Computed values

With r²SCAN, we obtain for the (010) facet of BaMnF4 (barium manganese fluoride) [Cmc21] (15.1 Å film) (remark: not the ground state) an ionization potential of 4.4 eV.
Calculations on the ordered Sn0.5Ge0.5Se0.5Te0.5 (11-20) surface [R3m] (8.4 Å film) with LAK yield an ionization potential of 4.9 eV.